r2SCAN gives lanthanum ruthenium zinc carbide (LaRu₂Zn₂C) (space group #123) a mean Bader basin volume (La) of 21.0 Å³, a mean Bader basin volume (Ru) of 16.7 Å³, a mean Bader basin volume (Zn) of 15.3 Å³ and a mean Bader basin volume (C) of 9.9 Å³.
r²SCAN+rVV10 predicts that C38H32As2 (space group C2) has a mean Bader basin volume (C) of 11.5 Å³, a mean Bader basin volume (H) of 7.1 Å³ and a mean Bader basin volume (As) of 23.5 Å³.